Mn2SnS4 [Fd-3m]
functional: HSE06 hybrid DFT
calculated bandgap energy: 0.6 eV

Ir1 Mn1 Pt1 Ta1 [Pmmm]
functional: r2SCAN meta-GGA
calculated bandgap energy: 0.0 eV